amorphous InGaZnO4 of low density (4.75 g/cm³), metal atom (of those within 4 Å) whose 1s level changes most at interstitial H (charge +1) by HSE06 ΔSCF on r²SCAN geometries (remark: not checked against measurements; a learned potential made the glass; some sites aren't minima in HSE06; some sites include a lasting rearrangement of the glass) -> 1σ spread of the Zn 2p core-level binding-energy shift over 11 sites where that atom is Zn 0.34 eV